Simulation summary

Task: estimate the DFT (PBE) result for YLuO3 (P3m1) (-2% biaxial strain in the (11-20) plane).
Answer: strain energy per atom 6.909 meV per atom and average in-plane normal stress (+ tensile, − compressive) -4.071 GPa

Q: What does r²SCAN+D3(BJ) give for Nb2WMoS8 (P3m1) (+1% biaxial strain in the (0001) plane)?
A: The strain energy per atom is 2.830 meV per atom and the average in-plane normal stress (+ tensile, − compressive) is 2.680 GPa.

Q: What does PET-OMat-S (machine-learned potential) give for TaFeO4 (P21/c) (+1.2% uniaxial strain parallel to [100])?
A: The strain energy per atom is 0.712 meV per atom and the uniaxial stress (+ tensile, − compressive) is 1.924 GPa.

Q: What does GFN1-xTB (tight binding) give for ordered W0.5Mo0.5Se2 (P-6m2) (+3.6% shear deformation between [1-100] and [11-20])?
A: The strain energy per atom is 4.978 meV per atom and the shear stress is 2.285 GPa.